DFT (PBE) predicts that a B-on-Si substitution in Ti₃Si₃N₈ (P6̄) (1-in-9 replacement) has a lattice constant a of 8.039 Å, a lattice constant c of 3.032 Å, a mean distance from the doped site to its 4 nearest neighbours of 1.632 Å and a change in volume per atom of -1.598 %. DFT (LDA) gives Cd3HgZnSe5 (P1) a theoretical gap between filled and empty levels of 0.150 eV. In the lab, Al2Cu (I4/mcm) shows a formation enthalpy of -40.2 kJ/mol, or -0.139 eV/atom (θ). DFT (PBEsol) predicts that θ-Al₂Cu has a formation energy of -0.18 eV per atom. PBE+D3(BJ) predicts that a neutral vacant Ga site (site 1 of 4) in Ga₄Se₃S (P3m1) (32-site supercell) has a mean outward shift of the defect site's first shell of neighbours of -0.301 Å and a largest shift of a host atom of 1.413 Å. DFT (PBE) predicts that BiSeI (010) (Pnma) (film thickness 6.3 Å) has a surface energy of 0.29 J/m². DFT (r2SCAN) gives a (100)-oriented film of Au₃In (approximately 7 Å thick, with Cd on the outermost Au sites) (remark: doubtful) a density of states within about 0.2 eV of the Fermi level of 0.233 states/eV per atom. DFT (r2SCAN) gives the (010) surface of VCoSi (Pnma) (3.6 Å film) a theoretical band gap of 0.00 eV. DFT (r2SCAN) predicts that ZrTaN₂ (010) (C2/m) (film thickness 4.6 Å) (remark: doubtful: it includes the strain energy of another functional's geometry) has a surface energy of 2.46 J/m². DFT (LDA) gives an isolated sheet of GeSb₂Te₄ (R3m) (1-layer) (remark: doubtful: it includes the strain energy of another functional's geometry) a formation energy of -0.04 eV per atom. DFT (PBEsol) predicts that TaNbN (P3m1) has a lattice constant a of 3.095 Å and a lattice constant c of 4.809 Å. Experimentally, In2O3 (Ia-3) has an electron affinity of 4.5 eV. DFT (PBEsol) gives corundum-type In₂O₃ (101̄1) (R3̄c) (film thickness 9.1 Å) an electron affinity of 5.59 eV. rev-vdW-DF2 predicts that an isolated sheet of PbSn₂O₃ (P2₁/m) (2-layer-thick film) has a mean distance to the nearest neighbour of 2.207 Å, a height between the outermost atoms of 7.468 Å and a mean spacing of the layers of 5.010 Å. DFT (PBEsol) gives In₆Al₂Te₇S (Amm2) a theoretical band gap of 0.00 eV. hybrid DFT (HSE06) predicts that a neutral Hg antisite on the Se site in HgZn₂SeTe₂ (Cm) (biaxial ε_∥ = +4.5%, (101̄0) plane in the ordered lattice's basis, cell size 24 atoms) has a theoretical gap between filled and empty levels of 0.335 eV. SevenNet-l3i5 (machine-learned potential) predicts that TaNbO₅ (100) (Pmn2₁) (film thickness 5.8 Å) has a surface energy of 0.66 J/m². PBE0@PBE gives a (112̄0)-oriented film of Al₄PAs₂Sb (~8 Å thick, indexed on the ordered crystal's axes) an electron affinity of 3.65 eV.